Computed values

Hf3 S4 Se1 Te1, 2D form; r²SCAN (remark: doubtful); mean electron mass 0.43 electron masses